## 5-layer stack of WSe2 in AbA BcB CbC BaB AbA stacking, stacking written from the bottom layer up, anion sites capitalized
DFT-LDA results
remark: not checked against measurements
van der Waals gap between the facing atomic planes of layers 1 and 2 from the bottom: 3.081 Å
van der Waals gap between the facing atomic planes of layers 2 and 3 from the bottom: 3.073 Å
van der Waals gap between the facing atomic planes of layers 3 and 4 from the bottom: 3.090 Å
van der Waals gap between the facing atomic planes of layers 4 and 5 from the bottom: 3.064 Å

## silicon (Fd3̄m), vacancy-type Frank partial with interstitial Al at its core,, Burgers vector 1/3⟨111⟩, line along ⟨110⟩, fault plane (111), core structure: 5/7 ring, with every atom fourfold, one defect per 15.4 Å of line
HSE06 on r²SCAN geometries results
remark: the same calculation in r2SCAN missed its lab check
E_b to the dislocation (E_b > 0 attractive), E_F − E_VBM = 0.17 eV: 1.43 eV
E_b to the dislocation (E_b > 0 attractive), E_F − E_VBM = 0.92 eV: 2.16 eV

## amorphous In-Ga-Zn-O (In:Ga:Zn = 2:1:2), O atom (bonded to 2 In and 2 Zn; 3.71 Å from the defect) at interstitial H (charge +1; as a hydroxyl; nearest metals Ga at 2.3 Å, Ga at 2.5 Å, Zn at 2.7 Å, Ga at 3.3 Å and In at 3.3 Å)
HSE06 on r²SCAN geometries results
remark: such values missed their lab check; a learned potential made the glass; includes a lasting rearrangement of the glass
oxygen-17 quadrupolar coupling C_Q: -1.90 MHz

## amorphous In-Ga-Zn-O (In:Ga:Zn = 2:2:1), O atom (bonded to 1 In, 2 Ga and 1 Zn at 1.87 to 2.24 Å), no defects, quench #3
LAK on r²SCAN geometries results
remark: such values missed their lab check; a learned potential made the glass
oxygen-17 quadrupolar coupling C_Q: 3.28 MHz

## Al on Mo's site in free-standing monolayer 2H-MoTe2
rev-vdW-DF2 results
remark: not checked against measurements
formation energy of the neutral defect referenced to fcc Al and bcc Mo: 2.26 eV

## Si₃H₈ on the bare copper (111) surface, molecularly adsorbed at 1.14 per nm²
r²SCAN+rVV10 results
remark: this method missed its lab check; partly dissociated, with a bond stretched by over 18%
E_ad (negative values indicate attraction to the surface): -2.05 eV

## Sn in place of one Al atom 2.2 Å below the Al/Rh-terminated RhAl(110) surface
r²SCAN+rVV10 on rescaled rev-vdW-DF2 geometries results
remark: the same calculation in rev-vdW-DF2 missed its lab check on pure metals
substitution energy referenced to solid α-Sn and solid Al: 1.96 eV
solute segregation energy (zero at the corresponding site 4.3 Å deep, negative where this site is more stable): -0.26 eV

## clean In₀.₅Ga₀.₅P (110), reaction AsH3(g) → AsH2* + H* (dissociative adsorption; AsH2 goes to the Ga atom and H to the P atom) at two bonded surface atoms (bare Ga and bare P), lateral cell area of 1.36 nm²
transition-state theory on r²SCAN+rVV10 results
remark: this method missed its lab check on barriers; one random arrangement of the alloy
log10(rate/s⁻¹) per free site from the gas at 1 Torr, 400 °C: -0.3
log10(rate/s⁻¹) per free site from the gas at 1 Torr, 550 °C: 0.3
log10(rate/s⁻¹) per free site from the gas at 1 Torr, 700 °C: 0.7
log10 of the rate constant in s⁻¹ from the adsorbed state at 400 °C: 5.4
log10 of the rate constant in s⁻¹ from the adsorbed state at 550 °C: 6.7
log10 of the rate constant in s⁻¹ from the adsorbed state at 700 °C: 7.6

## amorphous In-Ga-Zn-O (In:Ga:Zn = 3:1:1), In atom (bonded to 5 O; 3.76 Å from the defect) at an O vacancy holding two H (charge 0; as two H on metals; the missing O was bonded to 3 In; nearest metals In at 2.0 Å, In at 2.2 Å, In at 2.5 Å, Zn at 2.6 Å and In at 3.6 Å)
LAK on r²SCAN geometries results
remark: such values missed their lab check, which had only other elements; a learned potential made the glass
¹¹⁵In nuclear quadrupole coupling constant (C_Q): 99 MHz

## zinc-blende boron arsenide, Be_B defect, q = -1, without phonon-carrier scattering
HSE06 (partly with r²SCAN force constants) + T-matrix and Boltzmann transport results
remark: the same calculation in r2SCAN missed its lab check on dopants that give free carriers
defect concentration n_d that lowers κ_L by 10% at room temperature: 1.4e+18 cm⁻³
defect concentration n_d that lowers κ_L by 50% at room temperature: 1.6e+19 cm⁻³

## AlIn₃As₄ (P4̄3m), Si_As defect, ordered phase of the alloy, optimal growth conditions for incorporation, chemical potentials of 0 eV (Si) and -0.72 eV (As) relative to their elemental references
r²SCAN+rVV10 with HSE06 band edges results
remark: not converged with the cell's size; not checked against measurements
E_form at the VBM (q = 0): 1.48 eV

## Ta in place of Hf paired with N in place of O at the 180° domain wall on (010) in polar orthorhombic (Pca21) HfO2, tetragonal distortion in antiphase across a Pbca-like boundary, polar layers not offset, net charge 0, pair at nonpolar parent coordinates (0, 0, 0) and (0.25, -0.25, 0.25), O site of coordination number 3, 53 Å² of boundary per pair
r²SCAN on r²SCAN+rVV10 geometries results
remark: not checked against measurements
E_b to the domain wall (positive if attractive): 0.089 eV
unsigned energy difference of the defect between the two domains: 0.000 eV

## orthorhombic Pca2_1 ZrO₂ with Y and Sc on 3.12% and 3.12% of the cation sites and compensating V_O on 1.56% of the O sites, zero stress, single Zr₃₀YScO₆₃ SQS, single domain, axis 1 ∥ long axis, axis 3 ∥ P (fluorite reference)
DFT (PBEsol) results
remark: not checked against measurements
piezoelectric stress coefficient e33: -1.37 C m⁻²
piezoelectric stress coefficient e31: -1.26 C m⁻²
piezoelectric stress coefficient e32: -1.56 C m⁻²
piezoelectric stress coefficient e15: -0.20 C m⁻²
piezoelectric stress coefficient e24: 0.77 C m⁻²

## two-step (AB) thermal ALD of Rh on single-crystal Rh(111), A = RhH(PF₃)₄, B = (CH₃)₃CNH₂, doses: 10 Pa for 2 s then 100 Pa for 10 s, with 5 s purges
a mean-field microkinetic model on r²SCAN+rVV10//rev-vdW-DF2 (worse than guessing on published processes) results
remark: this model missed its lab check; the slab's lower magnetic state isn't used; no growth of Rh, with solid C favoured; that may be false, as this functional puts deposition too far uphill
net Rh GPC at 100 °C: 0.00 atoms/nm²

## gas-phase ion-pair formation e⁻ + tBuCl → tBu⁺ + Cl⁻ + e⁻, parent molecule: tert-butyl chloride
CCSD(T)//ωB97X-D3(BJ) results
remark: not checked against measurements
thermochemical threshold at 0 K: 6.89 eV

## gas-phase dissociation CHCl=CHCl⁻ (much stretched) → CHClCH⁻ (as loosely held pieces) + Cl, parent molecule: (Z)-1,2-dichloroethylene
ωB97M-V//ωB97X-D3(BJ) results
remark: not checked against measurements
ΔE of dissociation at 0 K: 0.89 eV